Simulation summary

reduced-density amorphous InGaZnO4 (ρ = 4.75 g cm⁻³), O atom (bonded to 2 Ga and 1 Zn; 3.23 Å from the defect) at interstitial H (charge +1; as a hydroxyl; nearest metals Zn at 2.6 Å, In at 2.6 Å, In at 2.7 Å, Ga at 3.3 Å and Ga at 3.6 Å)
functional: r2SCAN meta-GGA
remark: such values missed their lab check; a learned potential made the glass; includes a lasting rearrangement of the glass
C_Q(¹⁷O): 4.02 MHz
EFG asymmetry parameter η: 0.33